Computed values

* Cu1 Fe1 P1 [P-62m, no. 189]: SevenNet-l3i5 (machine-learned potential) lowest optical phonon at the zone centre (negative if imaginary) -105.4 cm⁻¹
* Lu3 N1 Te3 [P-62m, no. 189]: PET-OMat-S (machine-learned potential) lowest optical phonon at the zone centre (negative if imaginary) 35.33 cm⁻¹
* Mo1 S2, two-dimensional structure, in-plane uniaxial ε = -1.6%, ⊥ shortest lattice translation: LDA lowest optical phonon at the zone centre (negative if imaginary) 288.5 cm⁻¹
* α-quartz GeO2: PET-OMat-S (machine-learned potential) lowest optical phonon at the zone centre (negative if imaginary) 115.4 cm⁻¹
* HfNbSi2 [Pmmm]: PET-OMat-S (machine-learned potential) lowest optical phonon at the zone centre (negative if imaginary) -84.71 cm⁻¹
* O8 Si2 V1 Y1 [I-4m2, no. 119]: SevenNet-l3i5 (machine-learned potential) lowest optical phonon at the zone centre (negative if imaginary) -261.3 cm⁻¹
* PdAu [R-3m], +1.6% biaxial strain in the (0001) plane: EAM (force field) lowest optical phonon at the zone centre (negative if imaginary) 72.91 cm⁻¹
* antifluorite Mg2Pb, uniaxial [110] strain of +1%: PET-OMat-S (machine-learned potential) lowest optical phonon at the zone centre (negative if imaginary) 157.5 cm⁻¹
* Ag1 Au1 O1 [Cmme, no. 67]: r2SCAN lowest optical phonon at the zone centre (negative if imaginary) 26.72 cm⁻¹
* layered hexagonal AlN [P63/mmc, no. 194], +2.4% axial strain along [0001] at fixed cross-section: PBE (remark: doubtful) lowest optical phonon at the zone centre (negative if imaginary) -136.3 cm⁻¹
* Co2 Fe1 Mn1 Ni4 [Pmm2, no. 25]: MACE-MPA-0 (machine-learned potential) lowest optical phonon at the zone centre (negative if imaginary) 134.8 cm⁻¹
* collapsed tetragonal CaFe2As2 [I4/mmm], -1.6% biaxial strain in the (110) plane: PET-OMat-S (machine-learned potential) lowest optical phonon at the zone centre (negative if imaginary) 150.7 cm⁻¹
* Si-XII: PBE lowest optical phonon at the zone centre (negative if imaginary) 130.0 cm⁻¹
* As2 Mg4 Te1 [P-6m2, no. 187]: PET-OMat-S (machine-learned potential) lowest optical phonon at the zone centre (negative if imaginary) -136.4 cm⁻¹
* Sb2S3, sheet, -1% biaxial strain in its plane: PBEsol+D3 lowest optical phonon at the zone centre (negative if imaginary) 60.47 cm⁻¹
* hexagonal WSi2 [P6222, no. 180], biaxially strained by -2.4% in the (0001) plane: PET-OMat-S (machine-learned potential) lowest optical phonon at the zone centre (negative if imaginary) 144.4 cm⁻¹
* In2Ga2AlSb5 [R3m], +0.75% biaxial strain in the (0001) plane: MACE-MPA-0+D3(BJ) (machine-learned potential) lowest optical phonon at the zone centre (negative if imaginary) 27.56 cm⁻¹
* gamma-GaSe [R3m]: PET-MAD-S 1.6+D3(BJ) (machine-learned potential) lowest optical phonon at the zone centre (negative if imaginary) 58.09 cm⁻¹
* ice VIII (H2O) [I41/amd, no. 141], biaxially strained by -1% in the (001) plane: PBE+D3(BJ) lowest optical phonon at the zone centre (negative if imaginary) 198.7 cm⁻¹, mean electronic relative permittivity 2.465 [experiment: unstrained H2O (ice, P63/mmc): electronic permittivity = 1.72 (optical value)]
* Co1 Fe6 Mn1 [P4/mmm, no. 123]: MEAM (force field) lowest optical phonon at the zone centre (negative if imaginary) 105.3 cm⁻¹
* Ge6 Si5 Zr1 [P3m1, no. 156]: PET-MAD-S 1.6 (machine-learned potential) lowest optical phonon at the zone centre (negative if imaginary) -31.16 cm⁻¹
* Ge1 Pt1 Ti1 [F-43m, no. 216], with the lattice vectors of HfPtGe: PBE lowest optical phonon at the zone centre (negative if imaginary) 157.8 cm⁻¹, mean electronic relative permittivity 22.19, long-wavelength refractive index (mean over directions) 4.710, birefringence (extraordinary less ordinary index) 0.000
* C5 Ta4 V1 [I4/mmm, no. 139]: PET-OMAD-S (machine-learned potential) lowest optical phonon at the zone centre (negative if imaginary) 79.38 cm⁻¹
* Cs1 Se1 Te1 Ti1 [Pmm2, no. 25]: MACE-MPA-0 (machine-learned potential) lowest optical phonon at the zone centre (negative if imaginary) 16.81 cm⁻¹
* Al3 As2 Ga1 P2 [Fmm2, no. 42]: PBEsol lowest optical phonon at the zone centre (negative if imaginary) 98.67 cm⁻¹
* Al3 Ga1 N4 [P-43m, no. 215], biaxially strained by +1% in the (001) plane: PBE lowest optical phonon at the zone centre (negative if imaginary) 240.5 cm⁻¹, mean electronic relative permittivity 4.943
* Ga1 Sb1, two-dimensional structure: PET-OMAD-S (machine-learned potential) lowest optical phonon at the zone centre (negative if imaginary) -76.53 cm⁻¹
* As3 B1 Ga6 Sb4 [R3m, no. 160]: PET-OMat-S (machine-learned potential) lowest optical phonon at the zone centre (negative if imaginary) 28.95 cm⁻¹
* Ge1 Pb1 Si4 [Imm2, no. 44]: PET-MAD-S 1.6 (machine-learned potential) lowest optical phonon at the zone centre (negative if imaginary) 66.01 cm⁻¹
* Bi1 O3 Sc1 [R-3c, no. 167]: r2SCAN lowest optical phonon at the zone centre (negative if imaginary) -148.4 cm⁻¹
* Ag1 Na1 O1 [F-43m, no. 216], biaxially strained by -2% in the (001) plane: PET-MAD-S 1.6 (machine-learned potential) lowest optical phonon at the zone centre (negative if imaginary) 148.1 cm⁻¹
* Hg2SeTe [P-4m2], -4.5% uniaxial strain along [001], other dimensions held: MACE-MPA-0 (machine-learned potential) lowest optical phonon at the zone centre (negative if imaginary) 16.86 cm⁻¹